Calculated properties

Compound & Space group & Theory & Heat of formation [eV/atom] \\
\hline
TaVSi$_{2}$As$_{2}$ & P4mm & AM05 & -0.57 \\
NbMo$_{3}$ & Fm-3m & MACE-MPA-0 (machine-learned potential) & -0.08 \\